DFT results

LaCrSe3 [Pnma, no. 62], at 600 K / DFT (r2SCAN) / lattice contribution to the thermal conductivity along a within one grain of size 100 nm 1.1 W/m·K / lattice contribution to the thermal conductivity along b within one grain of size 100 nm 2.0 W/m·K / lattice thermal conductivity along the c axis within a single 100 nm grain 1.0 W/m·K
BaBiCuSe3 [P21/m, no. 11] / r²SCAN+rVV10 / RMS atomic displacement (Ba, a axis, 298 K) 0.113 Å / rms displacement of Ba along the b axis at 298 K 0.094 Å / u_rms,∥c(Ba, 298 K) 0.112 Å / RMS atomic displacement (Bi, a axis, 298 K) 0.111 Å / rms displacement of Bi along the b axis at 298 K 0.101 Å / u_rms,∥c(Bi, 298 K) 0.116 Å
Mg2TiTa2N6 [C2/m, no. 12] / HSE06 + SOC / intrinsic σ/τ at 900 K 0.00028 ×10¹⁸ per Ω m s
Tl6SI4 [P4/mnc, no. 128] / r²SCAN and r²SCAN+rVV10 / static ε_r 17.7